Simulation summary

At the r²SCAN molecular dynamics level, the recoil ejection of AlF from the surface of fluorinated Al2O3(1-102) (α phase) with 8.2 terminal and 8.2 bridging F atoms/nm² (21.16 eV recoil along the outward surface normal applied to AlF as a unit, bridging ligands included, 5 Al-O and 2 F-Al surface bonds, Al 3.19 Å beneath the topmost atom, 1.22 nm² supercell, T = 0 K, single MD trajectory, fragment taken as the kicked atoms with any ligands carried along, less any that detached) shows a restoring force on the departing fragment at 5.82 fs of 9.25 eV/Å, a restoring force on the departing fragment at 12.35 fs of 9.88 eV/Å, a restoring force on the departing fragment at 20 fs of 5.90 eV/Å, a restoring force on the departing fragment at 28.07 fs of 2.31 eV/Å, a restoring force on the departing fragment at 37.5 fs of 1.79 eV/Å and a restoring force on the departing fragment at 47.71 fs of 1.32 eV/Å. At the r²SCAN molecular dynamics level, the recoil ejection of AlCl from the surface of Cl-modified Al(111) (4.8 Cl nm⁻² added to the bare surface) (kick along the outward normal to the group fragment of 1 Al and 1 Cl as a whole, which has 3 Al-Cl bonds to the surface and whose Al lies 2.08 Å below the highest atom, 0.83 nm² cell at 0 K, one trajectory after a recoil of 6.75 eV, the departing fragment being the kicked atoms with any ligands that hung on them, less any that have broken away) shows a restoring force on the departing fragment at 12.98 fs of 4.07 eV/Å, a restoring force on the departing fragment at 25.93 fs of 4.77 eV/Å, a restoring force on the departing fragment at 45.68 fs of 4.91 eV/Å, a restoring force on the departing fragment at 207.19 fs of 0.38 eV/Å, a restoring force on the departing fragment at 225.35 fs of 3.63 eV/Å and a restoring force on the departing fragment at 275.06 fs of -0.69 eV/Å.